DFT results

Compound; Case; Theory; Remark; ΔE_ZPE for forming the product from the separated reactants [eV]
a-Si2N2O (1.7 NH2 nm⁻², 3.4 OH nm⁻², 3.4 NH nm⁻²); "etch step (*O)2Si(OH)2 + H2O(g) → (*O)Si(OH)3 + *OH (H2O breaking the Si-O back bond; once the site has reacted with 1 H2O), Si site with initial Si-O bond lengths of 1.60, 1.63, 1.63 and 1.63 Å, cleavage of the 1.60 Å bond, 1.18 nm² surface cell"; r2SCAN+rVV10; "its edge-sharing tetrahedra may be unusually reactive; one patch of a glass that a learned potential made; one site of one small amorphous model; the surface is metastable, as it has a lower form"; 0.07